Zn2SSe [P3m1], -0.5% biaxial strain in the (0001) plane by Stillinger-Weber (force field) → energy relative to the unstrained structure 0.477 meV per atom, mean in-plane normal stress in the tension-positive convention -0.706 GPa